Calculated properties

compound & symmetry & case & theory & remark & result \\
\hline
free-standing wurtzite (P6_3mc) AlN(10$\bar{1}$0) slab with 6 cation layers & - & lateral cell dimensions optimized, as-cut areas used, no adsorbates & r2SCAN+rVV10 & not checked against measurements & lower principal in-plane strain from the bulk's lattice (positive if tensile) 0.19 %; higher principal in-plane strain from the bulk's lattice (positive if tensile) 0.89 %; energy gained by relaxing the in-plane lattice 2.2 meV per cation \\
bare, unpassivated (0001) surface of the α polymorph of Al$_2$O$_3$ & - & Zr atom (bonded to 4 N, and to 3 O of the surface) of intact adsorbed Zr(NEtMe)4, surface concentration Γ = 0.73 nm⁻² & HSE06 ΔSCF on r2SCAN+rVV10 geometries & not checked against measurements; less sure for a transition metal in a compound & core-level Zr 3d5/2 binding-energy shift (relative to Zr bonded to 4 N in gaseous Zr(NEtMe)4) 1.86 eV \\
melt-quenched amorphous InGaZnO$_4$ (quench rate 270 K/ps) & - & Zn atom (bonded to 4 O; 1.85 Å from the defect) at an O vacancy (charge +2; the missing O was bonded to 1 In and 2 Zn; nearest metals Zn at 1.9 Å, Zn at 2.3 Å, In at 2.4 Å, Zn at 3.3 Å and In at 3.3 Å) & r2SCAN & such values missed their lab check; a learned potential made the glass & ⁶⁷Zn NMR quadrupolar coupling parameter C_Q 34.0 MHz; η (EFG) 0.47 \\
α-cristobalite SiO$_2$(101) with 4.9 Q³ silanols/nm² & - & N atom (in C12H16HfN; bonded to 2 H and Hf; accepting 2 H bonds from O) of the adsorbed product of the step O-Hf(MeCp)2(OMe)* + NH3 → O-Hf(MeCp)2(NH2)* + MeOH (earlier: Hf(MeCp)2Me(OMe) binds at O-H and loses Me as CH4), surface concentration Γ = 0.61 nm⁻² & r2SCAN ΔSCF on r2SCAN+rVV10 geometries & its lab check passed, but had no case like this; the product may have lower forms & N 1s core-electron binding energy (CEBE) from the adsorbate-free substrate's vacuum level on a scale anchored to one measured line 403.43 eV \\
organosilicate glass (SiCOH) with one methyl group to each Si (modelled as Si22C22O33H66) & - & reaction Si-O + NH3 → Si-NH2 + H-O of one molecule with one Si-O bond, at one 1.62 Å bond picked as typical, with the attacked Si bonded to 3 O and 1 C, and the leaving O to 2 Si at an angle of 150° to the bond & r2SCAN on r2SCAN+rVV10 geometries & not checked against measurements; the glass is a bond-switching model & energy of the molecular precursor state relative to the gas-phase molecule plus the empty glass 0.00 eV \\
amorphous silicon oxycarbide with 9% C and no H (modelled as Si42C10O64) & - & one NH3 molecule, at one cell's bottleneck, in a ring of 9 Si and 9 O atoms, centred 2.38 Å from the nearest atom of the undisturbed glass, closest contact H to O 2.22 Å, at the transition state & r2SCAN+rVV10 & the glass is a bond-switching model; for the intact gas, which may also react with the glass & net AIM charge on the molecule 0.01 e; internuclear distance of the longest bond in the molecule 1.016 angstrom; maximum atomic displacement of the glass 0.32 angstrom; strain energy stored in the glass 0.22 eV \\
gaseous Al(EtCp)⁺ & - & doublet, cation of: (ethylcyclopentadienyl)aluminium & ωB97X-D3(BJ) & - & shortest center-to-ligand Al-C distance 2.122 angstrom; longest center-to-ligand Al–C distance 2.150 angstrom \\
gaseous SeHF & - & name: fluorohydridoselenium & ωB97M-V without VV10//ωB97X-D3(BJ) & - & μ 1.88 D \\
gas-phase reaction ZrCp2Me2 + H2O → ZrCpMe2(OH) + CpH & - & - & ωB97M-V//PBE0-D3(BJ) & not checked against measurements & enthalpy of reaction at 298 K 39.5 kJ mol⁻¹; ΔG$_{rxn}$ at 298 K and 1 bar 23 kJ mol⁻¹; ΔG$_{rxn}$ at 500 K and 1 bar 12 kJ mol⁻¹; ΔG$_{rxn}$ at 700 K and 1 bar 1 kJ mol⁻¹ \\
famatinite-type Cu$_3$AsSe$_4$ & - & geometry optimized at the r²SCAN level & HSE06 + Boltzmann transport with a constant relaxation time & the same calculation in r2SCAN missed its lab check on Hall coefficients for a constant mean free path; its Fermi surface is small, so slight doping could change this greatly; a component's sign depends on the scattering that is assumed & ordinary Hall coefficient for B ∥ a and ω$_{cτ}$ ≪ 1 at 295 K (R$_H$ < 0 for electrons) -239 ×10⁻¹⁰ m³/C; low-field ordinary Hall coefficient R$_H$ at 295 K for B ∥ c -246 ×10⁻¹⁰ m³/C; ordinary R$_H$ at 295 K (low-field limit, directional average, negative if electron-like) -242 ×10⁻¹⁰ m³/C \\
perovskite CaTiO3 with 1 N for O and 1 F for O in 8 formula units & - & lowest arrangement found, stress-free, space group P1, pseudocubic axes a ≤ b ≤ c & r2SCAN+rVV10 & not checked against measurements; functionals disagree on how polar it is; includes local shifts around the defects & average Ti polar off-centering along a 0.018 angstrom; site-averaged Ti polar displacement δ$_b$ 0.015 angstrom; average polar displacement of Ti along c 0.038 angstrom \\
single oxygen vacancy near the interface between (100)-oriented orthorhombic Hf$_{0.5}$Zr$_{0.5}$O$_2$ and the amorphous SiO$_2$ beneath it & - & 0.4 Å into orthorhombic Hf$_{0.5}$Zr$_{0.5}$O$_2$ from interface 2, site bonded to 1 Hf + 1 Zr & TASK & one site in one model; the same calculation in HSE06 missed its lab check & effective U for charge state +1 -0.11 eV \\
transition state of the gas-phase ligand exchange Rh(cod)Cp + AlCl3 → Rh(cod)Cl + AlCpCl2 & - & singlet path, step 1 of 2; cod: 1,5-cyclooctadiene & ωB97X-D3(BJ) & - & Al-C internuclear distance for the bond formed in going from reactants to products 2.02 angstrom; Al–C Mayer BO (bond made in the reaction) 0.80 \\
the gas-phase reaction Al(C2H5)2I → AlH(C2H5)I + C2H4 & - & - & r2SCAN+rVV10//PBE0-D3(BJ) & the same calculation in ωB97M-V missed its lab check & enthalpy of reaction at 298 K 133.9 kJ mol⁻¹ \\
(100)-oriented NiO with a clean surface & - & reaction Ni* + 2 CH3OH(g) → Ni vacancy holding 2 H + Ni(OCH3)2(g) at a top Ni atom (originally bonded to 5 O), in-plane supercell area: 1.38 nm2 & RPBE//r2SCAN+rVV10 & r2SCAN+rVV10 missed its lab check on which materials etch & overall reaction energy, normalized per atom removed 1.19 eV \\
Si & - & monovacancy ($\mathrm{V_{Si}}$), total magnetic moment 1 μB for q = +1 and 0 μB for q = 0 & DD-r2SCAN & the spin is unsure; a lower electronic state was found; may be wrong, to judge by measurements; such values missed their lab check & classical (Franck-Condon) emission energy for radiative electron capture at charge +1 0.41 eV; vertical excitation energy from the VBM to the defect level, initial charge state +1 0.74 eV \\
Zr substituting for Ni at the Σ9 (221)[1-10] symmetric tilt grain boundary in CsCl-type NiAl & - & one Zr atom per 0.25 nm² of boundary, pulled along its normal at 0 K with the lateral lattice held, 56-site bicrystal 4.0 Å across at its narrowest with boundaries 14 Å apart, strain counted from the clean bicrystal's length, tension positive & PBEsol & a lower structure of the boundary may exist; a rearranged structure's, as it has already given way in part & axial stress at an applied strain of 24% 17.2 GPa; axial stress at an applied strain of 27% 18.0 GPa \\
gaseous InMe(NMe2)2 & - & name: bis(dimethylamido)(methyl)indium & ωB97M-V//ωB97X-D3(BJ) & - & RMS orbital radius of the additional electron in the relaxed negative ion 2.4 angstrom \\
Ru & P6$_3$/mmc & glide on (10$\bar{1}$0) with slip vector 1/3[$\bar{1}$2$\bar{1}$0] & r2SCAN & not checked against measurements & unstable stacking-fault energy, also relaxed sideways 1177 mJ/m²; normalized displacement at the GSFE curve maximum, with sideways relaxation also allowed 0.64 \\
aqueous cleavage of the In-O bond of In(OH)2(H2O)-OGa(OH)2(H2O) (a cluster model of an oxide of In, Ga, Zn or Sn, such as IGZO or ITO) by H2O2 (keeping its O-O bond) & - & 3 extra explicit H2O, [etchant] = 1 M, incoming ligand coordinates to the metal first & LC-ωPBE-D3(BJ)/SMD//B3LYP-D4 & this method missed its lab check; includes the metal's uptake of water; the metal may hold too few waters; forms with a further bridge, which can be much lower, were left out & G(reactant complex) − G(separated reactants) at 25 °C -35.5 kJ mol⁻¹; G(TS1) − G(separated reactants) for In–O formation at 25 °C -20.4 kJ mol⁻¹; Gibbs free energy of the first intermediate (bond intact, new non-water ligand on the metal) relative to the separated reactants at 25 °C -31.9 kJ mol⁻¹; ΔG(TS2, 2 H transfers) vs. separated reactants at 25 °C -20.3 kJ mol⁻¹; Gibbs free energy change at 25 °C from the separated reactants to the second intermediate, with the bond intact and a new non-water ligand on the metal center -35.8 kJ mol⁻¹; Gibbs free energy of TS3 (In-O bond cleavage) relative to the separated reactants at 25 °C 5.6 kJ mol⁻¹ \\
the reaction CH3CH2OH* + Br* → CH3CH2O* + HBr* on W(110) & - & - & rev-vdW-DF2 & - & d(O–H) at the transition state for the bond being cleaved 3.48 angstrom; d$_{TS}$(H-Br), forming bond 1.47 angstrom; ν$_{imag}$ of the transition state (magnitude, slab frozen) 121 1/cm; transition-state net Bader charge of the adsorbate -0.65 e; ΔZPE‡ (forward) -0.15 eV \\
pristine Cu(111) & - & reaction HfCl4 → HfCl3* + Cl* at a full inhibitor layer of butanethiol (bound by BuSH → C4H9S* + ½ H2; 6.1 per nm²), 1.48 nm² periodic slab model & r2SCAN+rVV10 & not checked against measurements; a product has no bond to the surface, and might desorb; includes a rearrangement of the surface; the inhibitors move aside, over an unknown barrier & ΔE$_r$ for forming the adsorbed products from the non-interacting reactants 0.31 eV \\
Si-N cleavage reaction in the SiN_x wet etch by aqueous HF (model cluster Si(NHSiH$_3$)$_3$-NH$_2$) & - & 3 extra explicit H2O, [etchant] = 1 M, associative pathway & B3LYP-D4/C-PCM & this method missed its lab check; ωB97M-V's Si-N barriers are far below those from measured etch rates & G(top) − G(bottom) at 25 °C for the two points that set the ωB97M-V barrier 17.7 kJ mol⁻¹ \\
halite-type GaN with boron replacing 4.17% of the host cations & - & fully relaxed Ga$_{46}$B$_2$N$_{48}$ supercell, one special quasi-random structure & LDA & the same calculation in HSE06 missed its lab check & calculated E$_{gap}$ (counting any defect levels) 1.04 eV \\